* tetragonal MgNaAs [P4/nmm, No. 129], Ge_As defect, site fraction 1/8: PET-OMAD-S (machine-learned potential) substitutional energy 1.82 eV
* wurtzite AlN [P63mc]: optB86b-vdW (remark: doubtful: it includes the strain energy of another functional's geometry) E_form -1.61 eV atom⁻¹; vs experiment: formation enthalpy = -318 kJ/mol (hexagonal, 298.15 K)
* tetragonal Fe2RbAs2(101) surface [I4/mmm, No. 139], slab thickness = 7.2 Å: DFT (PBE) magnetic moment per atom 0.64 Bohr magnetons per atom
* AuInSn2 [P4/mmm]: DFT (PBE) mean density of states in a window of roughly ±0.2 eV centred on E_F 0.384 states/eV per atom
* orthorhombic In2SeS(100) surface [Pmn21, No. 31], slab thickness = 4.1 Å: DFT (PBE) E_vac − E_CBM 4.47 eV
* triclinic Ga3In2As3Sb2 [P1, No. 1], Si_Sb defect (next to 1 Ga and 3 In), site fraction 1/6: DFT (r2SCAN) (remark: doubtful) substitutional energy 0.81 eV
* hcp yttrium(0001) surface, slab thickness = 8.4 Å: DFT (LDA) mean density of states in a window of roughly ±0.2 eV centred on E_F 2.059 states/eV per atom
* H4MnO2Cl2 [C2/m], S substituting for Cl, 1 in 8: PBEsol+U (remark: not the ground state) calculated max. energy gap near E_F 2.598 eV, calculated gap between the highest occupied and lowest unoccupied levels 0.173 eV
* monoclinic Al5GaN6 [Cm, No. 8], Sn_Al defect (site 5 of 5), 6.67% Sn-doped: vdW-DF-C09 cell spin magnetic moment 0.926 μ_B, maximum spin magnetic moment on a single atom 0.210 μ_B
* monoclinic indium germanate(110) surface, slab thickness = 10.6 Å: HSE06@PBE calculated E_g^dir 3.385 eV; vs experiment: bulk In2Ge2O7 (C2/m): band gap = 4.43 eV
* trigonal WNbSSe3 [P3m1, No. 156], V_Se[0] defect (site 1 of 3), 24-site supercell: DFT (PBEsol) (remark: doubtful) mean density of states in a window of roughly ±0.4 eV centred on E_F 0.452 states/eV per atom
* TiNi2Al [Fm-3m], neutral Ni vacancy, 32-atom cell: DFT (PBEsol) mean density of states in a window of roughly ±0.4 eV centred on E_F 0.778 states/eV per atom
* monoclinic Nb4As3P [C2, No. 5]: optB88-vdW (remark: doubtful) calculated gap between the highest occupied and lowest unoccupied levels 0.000 eV
* orthorhombic Ni2Pd(010) surface [Immm, No. 71], slab thickness = 8.8 Å: DFT (PBEsol) mean density of states in a window of roughly ±0.2 eV centred on E_F 1.679 states/eV per atom, degree of spin polarisation around E_F -77.07 %, maximum spin magnetic moment on a single atom 0.820 μ_B
* Ta5NbC6 [P2/m], Ti substituting for Ta (site 3 of 3), 1 in 10: DFT (PBE) a 5.476 Å, b lattice parameter 3.161 Å, lattice parameter c 7.735 Å, doped-site bond distance d_avg, averaged over the 6 nearest neighbours 2.219 Å, volumetric strain based on volume per atom -0.696 %
* cubic Sn2Ir [Fm-3m, No. 225], Sb_Sn defect, 25% Sb-doped: DFT (PBEsol) mean density of states in a window of roughly ±0.4 eV centred on E_F 0.297 states/eV per atom
* 3R-Nb2CS2, two-dimensional structure, 1 monolayer: PBE+D3(BJ) E_form -0.94 eV atom⁻¹
* trigonal Ni9PtFe2(0001) surface [P-3m1, No. 164], slab thickness = 18.6 Å: DFT (PBE) magnetic moment per atom 0.98 Bohr magnetons per atom
* rhombohedral AlInO3(11-20) surface [R3c, No. 161], slab thickness = 10.4 Å: DFT (PBE) surface energy σ 1.19 J m⁻²
* trigonal Ga2SeS [P3m1, No. 156], two-dimensional structure, 1 monolayer: hybrid DFT (HSE06) (remark: doubtful) IP 6.74 eV
* trigonal AlGaN2(11-20) surface [P3m1, No. 156], slab thickness = 7.9 Å: vdW-DF E_vac − E_CBM 3.45 eV
* orthorhombic Al2AsSb [Pmn21, No. 31]: PW91 average volume per atom 26.6 Å^3/atom
* monoclinic PtIrSi2 [P21/m, No. 11]: DFT (r2SCAN) mean density of states in a window of roughly ±0.2 eV centred on E_F 0.120 states/eV per atom
* hexagonal MoWS4 [P-6m2, No. 187], W_i[0] defect, relative to the pure elements, supercell of 24 atoms: optB88-vdW (remark: doubtful: it includes the strain energy of another functional's geometry) formation energy 3.10 eV